DFT results

| Crystal | Space group | Case | Functional | Result |
|---|---|---|---|---|
| ordered Ti₂MnRh₂AuAl₁.₅Ga₀.₅ | Fmm2 | - | r²SCAN | volume 14.2 Å^3/atom |
| ScTi₅Zn₇ | R3m | - | MACE-MPA-0 (machine-learned potential) | isotropic aggregate VS 2.583 km s⁻¹; Debye characteristic temperature from elastic data 342.1 K |
| LaIrSn₃ | - | (100) surface slab, thickness: approx. 10 Å, indexing: ordered cell, substitution: Cd for outermost Sn | HSE | DOS near EF (about ±0.2 eV) 0.346 states/eV per atom |
| K₃TcC₄N₄O₂ | P1̄ | neutral potassium monovacancy (6-fold site), calculated in a cell of 28 atoms | r2SCAN+D3(BJ) | computed largest gap near EF 2.033 eV; computed electronic gap between occupied and empty levels 0.000 eV |